BLYP predicts that a 2D sheet of Bi<sub>2</sub>Te<sub>3</sub> has an EA of 4.48 eV. PBEsol+U predicts that a sheet of CuCl2 (+1.5% uniaxial strain in its plane, at right angles to a shortest lattice vector) (remark: doubtful: it relaxed to a cell whose proportions differ from the given one's by over 8%) has an EA of 6.04 eV. DFT-HSE06 gives a 2D sheet of WS<sub>2</sub> an EA of 3.79 eV. DFT-PBE gives a 2D sheet of ZrPtS<sub>2</sub>Se<sub>2</sub> (in the ZrSnS<sub>2</sub>Se<sub>2</sub> lattice) (remark: doubtful) an EA of 5.20 eV. DFT-PBEsol predicts that a sheet of MoSe2 (+0.5% biaxial strain in its plane) has an EA of 3.87 eV. DFT-r2SCAN gives a 2D sheet of MoSTe (remark: doubtful) an EA of 4.84 eV. DFT-PBEsol predicts that a 2D sheet of ordered W<sub>0.5</sub>Mo<sub>0.5</sub>S<sub>2</sub> has an EA of 4.01 eV. DFT-PBEsol gives a 2D sheet of ordered In<sub>0.5</sub>Ga<sub>0.5</sub>Se (uniaxial ε = +0.8% along the shortest lattice translation) (remark: doubtful) an EA of 4.55 eV.